First-principles data

According to HSEsol, the Y_Hf-Y_Hf complex in hafnon (HfSiO₄) (minimum-energy configuration at every charge state) (remark: the supercell may bias an open shell's anisotropy; not checked against measurements) has a slope of the formation energy with tensile biaxial strain in the (001) plane (charge -1, Fermi level at the valence band top) of -372 meV/%, a slope of the formation energy with tensile strain under uniaxial stress along [100] (charge -1, Fermi level at the valence band top, minimum over orientations) of -187 meV/% and a slope of the formation energy with tensile strain under uniaxial stress along [100] (charge -1, Fermi level at the valence band top, maximum over orientations) of -163 meV/%. According to HSE06, the Hᵢ-Ta_Hf complex in monoclinic HfO₂ (minimum-energy configuration at every charge state) (remark: the supercell may bias an open shell's anisotropy; not checked against measurements) has a slope of the formation energy with tensile biaxial strain in the (001) plane (charge -1, Fermi level at the valence band top) of -96 meV/% and a slope of the formation energy with tensile strain under uniaxial stress along [100] (charge -1, Fermi level at the valence band top) of -61 meV/%. At the r²SCAN level, P on Si's site next to a vacancy of Si in alpha-quartz SiO2 (space group P3221) (in its lowest form at each charge) (remark: the supercell may bias an open shell's anisotropy; depends on the cell's size; not checked against measurements) shows a slope of the formation energy with tensile biaxial strain in the (001) plane (charge 0) of -57 meV/%, a slope of the formation energy with tensile strain under uniaxial stress along [100] (charge 0, minimum over orientations) of -97 meV/% and a slope of the formation energy with tensile strain under uniaxial stress along [100] (charge 0, maximum over orientations) of 49 meV/%. At the DD-r2SCAN level, the Al_Sn-Al_Sn complex in tetragonal rutile SnO₂ (minimum-energy configuration at every charge state) (remark: the supercell may bias an open shell's anisotropy; not checked against measurements) shows a slope of the formation energy with tensile biaxial strain in the (001) plane (charge 0) of 147 meV/%, a slope of the formation energy with tensile strain under uniaxial stress along [100] (charge 0, minimum over orientations) of 27 meV/% and a slope of the formation energy with tensile strain under uniaxial stress along [100] (charge 0, maximum over orientations) of 31 meV/%. According to r²SCAN, Rhᵢ in α-Al₂O₃ (minimum-energy configuration at every charge state) (remark: the supercell may bias an open shell's anisotropy; not checked against measurements) has a slope of the formation energy with tensile biaxial strain in the (001) plane (charge +1, Fermi level at the valence band top) of -282 meV/% and a slope of the formation energy with tensile strain under uniaxial stress along [100] (charge +1, Fermi level at the valence band top) of -100 meV/%. At the HSEsol level, Sc_Y in cubic Y₂O₃ (minimum-energy configuration at every charge state) (remark: the supercell may bias an open shell's anisotropy; not checked against measurements) shows a slope of the formation energy with tensile biaxial strain in the (001) plane (charge -1, Fermi level at the valence band top, minimum over orientations) of 42 meV/%, a slope of the formation energy with tensile biaxial strain in the (001) plane (charge -1, Fermi level at the valence band top, maximum over orientations) of 45 meV/%, a slope of the formation energy with tensile strain under uniaxial stress along [110] (charge -1, Fermi level at the valence band top, minimum over orientations) of -2 meV/% and a slope of the formation energy with tensile strain under uniaxial stress along [110] (charge -1, Fermi level at the valence band top, maximum over orientations) of 35 meV/%. At the DD-r2SCAN level, the Ti_Mg-F_O complex in MgO (minimum-energy configuration at every charge state) (remark: the pair may not be bound; the supercell may bias an open shell's anisotropy; not checked against measurements) shows a slope of the formation energy with tensile biaxial strain in the (001) plane (charge +2, Fermi level at the valence band top, minimum over orientations) of -112 meV/%, a slope of the formation energy with tensile biaxial strain in the (001) plane (charge +2, Fermi level at the valence band top, maximum over orientations) of -80 meV/%, a slope of the formation energy with tensile strain under uniaxial stress along [110] (charge +2, Fermi level at the valence band top, minimum over orientations) of -53 meV/% and a slope of the formation energy with tensile strain under uniaxial stress along [110] (charge +2, Fermi level at the valence band top, maximum over orientations) of -38 meV/%. According to HSE06, the Hᵢ-Hf_Al complex in rhombohedral LaAlO₃ (space group R3̄c, rhombohedral) (minimum-energy configuration at every charge state) (remark: rough, as the host's stress is far from linear; the supercell may bias an open shell's anisotropy; not checked against measurements) has a slope of the formation energy with tensile biaxial strain in the (001) plane (charge +1, Fermi level at the valence band top) of -391 meV/%, a slope of the formation energy with tensile strain under uniaxial stress along [100] (charge +1, Fermi level at the valence band top, minimum over orientations) of -195 meV/% and a slope of the formation energy with tensile strain under uniaxial stress along [100] (charge +1, Fermi level at the valence band top, maximum over orientations) of -23 meV/%.